DFT results

ordered Sn₀.₆Si₀.₄ in R3̄m by SCAN => density of states N(E) averaged over approximately EF ± 0.2 eV 0.039 states/eV per atom
NbMgSr₂O₆ in C2/m, -3% isotropic strain within the (001) plane by r2SCAN meta-GGA => density of states N(E) averaged over approximately EF ± 0.2 eV 0.716 states/eV per atom, strain energy per atom 19.75 meV atom⁻¹, mean in-plane normal stress in the tension-positive convention -7.908 GPa
CoCrF₆ in R3̄ by TM => density of states N(E) averaged over approximately EF ± 0.2 eV 0.654 states/eV per atom, spin polarisation near the Fermi level -100 %, largest single-site spin moment (m_max) 2.968 μ_B
AlGaCuNi in F4̄3m by HSE06 hybrid DFT => density of states N(E) averaged over approximately EF ± 0.2 eV 0.175 states/eV per atom, ⟨vF⟩ 13.90 10⁵ m/s, G_VRH 51.62 GPa, polycrystalline Young's modulus (Hill) 138.5 GPa, C11 170.4 GPa, C12 133.6 GPa
ZnCuAgGeTe₄ in I4̄, +2% biaxial strain in (001), no Poisson relaxation by DFT (PBEsol) => density of states N(E) averaged over approximately EF ± 0.2 eV 0.136 states/eV per atom, strain energy per atom 7.339 meV atom⁻¹, mean in-plane normal stress in the tension-positive convention 2.052 GPa
FeScC₂ in Amm2, +0.8% isotropic strain within the (001) plane by r2SCAN meta-GGA => density of states N(E) averaged over approximately EF ± 0.2 eV 0.474 states/eV per atom, ⟨vF⟩ 2.641 10⁵ m/s, spin polarisation near the Fermi level -51.02 %, largest single-site spin moment (m_max) 1.706 μ_B
In2Al3N3P2 in R3m, +1.5% uniaxial strain along [0001] by r2SCAN meta-GGA => density of states N(E) averaged over approximately EF ± 0.2 eV 0.072 states/eV per atom, strain energy per atom 2.532 meV atom⁻¹, stress along the uniaxial loading direction (positive for tension) 3.482 GPa
Al₄PtCaGe₂ in R3̄m by BEEF-vdW => density of states N(E) averaged over approximately EF ± 0.2 eV 0.304 states/eV per atom
B1 niobium carbide, +0.8% isotropic strain within the (110) plane by MS-PBEl => density of states N(E) averaged over approximately EF ± 0.2 eV 0.356 states/eV per atom, ⟨vF⟩ 8.295 10⁵ m/s, strain energy per atom 2.673 meV atom⁻¹, mean in-plane normal stress in the tension-positive convention 5.023 GPa
Au₂Rh₆Ti in Immm by SOGGA => density of states N(E) averaged over approximately EF ± 0.2 eV 1.115 states/eV per atom
Ge4SiC in P3m1, at 5 GPa by WC => density of states N(E) averaged over approximately EF ± 0.2 eV 0.146 states/eV per atom
Pd₃CuSr₂P₄ in P4̄m2 by WC => density of states N(E) averaged over approximately EF ± 0.2 eV 0.374 states/eV per atom
AlTi₂C MAX phase in P6₃/mmc, +3% isotropic strain within the (101̄0) plane by optPBE-vdW => density of states N(E) averaged over approximately EF ± 0.2 eV 0.375 states/eV per atom, strain energy per atom 23.26 meV atom⁻¹, mean in-plane normal stress in the tension-positive convention 8.323 GPa
Cu₃Se₂ in R32 by DFT (PBEsol) => density of states N(E) averaged over approximately EF ± 0.2 eV 0.808 states/eV per atom
Ag₂EuSi₂ in I4/mmm by OFR2 => density of states N(E) averaged over approximately EF ± 0.2 eV 1.293 states/eV per atom, spin polarisation near the Fermi level 78.71 %, largest single-site spin moment (m_max) 6.266 μ_B
Mo2NiPt in Pmm2, at 2 GPa by DFT (PBEsol) => density of states N(E) averaged over approximately EF ± 0.2 eV 0.795 states/eV per atom, ⟨vF⟩ 3.362 10⁵ m/s
CoW₄Nb₅ in P4/mmm, +3% biaxial strain in (100), no Poisson relaxation by r2SCAN meta-GGA (remark: not the ground state; doubtful) => density of states N(E) averaged over approximately EF ± 0.2 eV 0.732 states/eV per atom, strain energy per atom 45.89 meV atom⁻¹, mean in-plane normal stress in the tension-positive convention 13.91 GPa
LaMg₂Li in Fm3̄m by GW (G₀W₀@PBEsol) => density of states N(E) averaged over approximately EF ± 0.2 eV 0.452 states/eV per atom, ⟨vF⟩ 4.414 10⁵ m/s
Zn₄CuRh in C2/m by r2SCAN+SOC => density of states N(E) averaged over approximately EF ± 0.2 eV 0.323 states/eV per atom
NiPb₃N₂O in P4/mmm by r2SCAN meta-GGA => density of states N(E) averaged over approximately EF ± 0.2 eV 0.425 states/eV per atom, spin polarisation near the Fermi level -44.40 %, largest single-site spin moment (m_max) 0.780 μ_B
Cu₂Pd₃W in P4/mmm, -2% isotropic strain within the (001) plane by HSE06 hybrid DFT => density of states N(E) averaged over approximately EF ± 0.2 eV 0.416 states/eV per atom
VBaSe₃ in Pm3̄m by DFT-LDA => density of states N(E) averaged over approximately EF ± 0.2 eV 0.951 states/eV per atom, spin polarisation near the Fermi level 34.33 %, largest single-site spin moment (m_max) 0.507 μ_B
Hf₃SSe₂Te₃ in P3m1, +1.6% biaxial strain in (0001), no Poisson relaxation by OFR2 => density of states N(E) averaged over approximately EF ± 0.2 eV 0.173 states/eV per atom
AlRh₇ in Fm3̄m by DFT-LDA => density of states N(E) averaged over approximately EF ± 0.2 eV 0.956 states/eV per atom